When a neutral La vacancy defect (VLa) (site 1 of 3) in Ca3La5 [P4/mmm] (32-site supercell, μ_La at the La-rich limit) is calculated with MS-PBEl (remark: doubtful: it includes the strain energy of another functional's geometry), the formation energy is 1.3 eV.
When a substitutional Au impurity at the Al site (AuAl) in gahnite (ZnAl2O4) (site fraction 1/16) is calculated with optB86b-vdW, the net spin moment of the cell is 1.999 μB and the largest spin moment on one atom is 0.851 μB.
We ran PET-OMat-S (machine-learned potential) on a neutral Si vacancy defect (VSi) (site 5 of 7) in Sn5Si7 [Pmm2] (24-site supercell, μ_Sn at the Sn-rich limit) and found that its formation energy is 2.3 eV.
When the (100) face of Y2InSn2 [P4/mbm] (slab thickness = 15.4 Å) is calculated with PBEsol (remark: doubtful), the density of states within about 0.2 eV of the Fermi level is 0.462 states/eV per atom.
We ran PET-OMat-S (machine-learned potential) on Pt2NiAgAl6 [P3m1] and found that its bulk modulus is 127 GPa.
When Sc3AsS2 [P-3m1] is calculated with SOGGA, the density of states within about 0.4 eV of the Fermi level is 0.410 states/eV per atom.
We ran HSE06+D3(BJ) on a sheet of SnZnSe2 [P6_3mc] (2-layer slab) and found that its calculated band gap is 1.1 eV.
We ran r2SCAN on the (110) surface of RuCo2Al3 [P4/mmm] (4.1 Å film) (remark: doubtful) and found that its magnetic moment is 0.5 μB/atom.
When Hf5In3 [P6_3/mcm] is calculated with r2SCAN, the density of states within about 0.4 eV of the Fermi level is 0.759 states/eV per atom.
We ran PBEsol on Zn2HfSiO6 [R3] and found that its formation energy is -2.5 eV/atom.
When Ag8Si [C2/m] is calculated with optB88-vdW (remark: doubtful), the density of states within about 0.4 eV of the Fermi level is 0.268 states/eV per atom.
We ran HSEsol on the (10-10) face of Co3Zn [R-3m] (slab thickness = 5.8 Å) and found that its work function is 4.3 eV.
We ran HISS on a sheet of 2H-NbTe2 [P63/mmc] (3 layers) and found that its work function is 5.4 eV.
We ran HSE06 on HgZn2SSe2 [Cm] and found that its lattice constant a is 13.51 Å, its lattice constant b is 4.051 Å and its lattice constant c is 5.781 Å.
We ran r²SCAN+SOC on Pb substituting for Ga in TiRhPdGa [I-4m2] (1 in 8) and found that its substitution energy is 1.9 eV.
We ran EAM (force field) on TiNiCu2 [P4/nmm] (remark: doubtful: it relaxed to a cell whose proportions differ from the given one's by over 8%) and found that its volume is 13 Å³/atom.